DFT results

According to r²SCAN, B on Ga's site next to interstitial N in wurtzite GaN in P63mc (charge +3, Cs symmetry, local vibrational mode: the 7th highest of 13, mostly of atoms other than the defect's N and B, in a phonon gap) (remark: its lab check passed, but had no case like this) has a harmonic frequency ω of 517 cm^-1, a localised-mode wavenumber in the harmonic approximation for ¹⁵N rather than ¹⁴N on the defect's N site of 516 cm^-1 and a harmonic LVM frequency for ¹⁵N instead of ¹⁴N at one nitrogen located 1.46 Å from the defect boron of 508 cm^-1.
According to r²SCAN, O on As's site next to Zn on Ga's site in zinc-blende GaAs in F-43m (charge 0, C3v symmetry, local vibrational mode: the highest of 2, 2-fold degenerate) has a harmonic frequency ω of 394 cm^-1, a vibrational wavenumber in the harmonic approximation using a cell with 64 sites and a single k point of 397 cm^-1 and an ω_harm (¹⁶O→¹⁸O at defect O) of 373 cm^-1.
According to PBEsol at r2SCAN's lattice, Mg on Ga's site next to O on P's site in zinc-blende GaP in F-43m (charge -2, Cs symmetry, local vibrational mode: the 2nd highest of 4, shared by the defect's O and Mg) has a vibrational wavenumber in the harmonic approximation using a cell with 64 sites and a single k point of 488 cm^-1.
At the r2SCAN+rVV10 level, the band of the bend of OH bonded to two Hf (the 2nd highest in wavenumber of 3 such; one mode per cell) at the reacting site after the step O-H* + Si2Cl6 → O-Si(SiCl3)Cl2* + HCl (SiCl3 = trichlorosilyl) on OH-covered monoclinic HfO₂(1̄11) (2.3 terminal OH nm⁻², 2.3 bridging OH nm⁻²) (in-plane cell area of 1.3 nm²) (remark: such values missed their lab check in r2SCAN+rVV10; the product may have lower forms) shows a harmonic frequency ω of 971 cm^-1 and a harmonic frequency with H replaced by D of 707 cm^-1.
According to rev-vdW-DF2, the band of the Si-O stretch of O bonded to Hf and Si (mixed with the Hf-O stretch of O bonded to Hf and Si; one mode per cell) at the reacting site after the step O-H* + HfCp2Cl2 → O-Hf(C5H5)2Cl* + HCl on α-cristobalite SiO2(101) with 4.9 single silanols per nm² (1.6 nm² cell) (remark: such values missed their lab check in r2SCAN+rVV10; the product may have lower forms) has a harmonic frequency ω of 1014 cm^-1.
At the r2SCAN+rVV10 level, the band of the antisymmetric Ru-B stretch of B bonded to three Ru (the lower in wavenumber of 2 such; one mode per cell) at the reacting site after the step BH3 → BH2* + H* on clean (0001) surface of ruthenium (in-plane cell area of 1.0 nm²) (remark: such values missed their lab check in r2SCAN+rVV10; the product may have lower forms) shows a harmonic frequency ω of 397 cm^-1 and a harmonic frequency with H replaced by D of 369 cm^-1.
According to PBEsol, the band of the O-H stretch of weakly hydrogen-bonded OH bonded to two Zn (the higher in wavenumber of 2 such; one mode per cell) at the reacting site before the step O-MoO2Cl* + H2O → O-MoO2(OH)* + HCl (earlier: MoO2Cl2 binds at O-H and loses Cl as HCl) on OH-terminated amorphous InGaZnO₄ (6.9 OH nm⁻²) (in-plane cell area of 1.2 nm²) (remark: such values missed their lab check in r2SCAN+rVV10; one small patch, and a learned potential made the glass) has a harmonic frequency ω of 3615 cm^-1.
At the PBEsol at r2SCAN's lattice level, Al_Y–V_O in cubic Y₂O₃ (charge -2, C1 symmetry, local vibrational mode: the 2nd highest of 2, mainly a stretch of O-Al) (remark: its lab check passed, but had no case like this; may lie within the host's longitudinal optical band) shows a harmonic frequency ω of 600 cm^-1.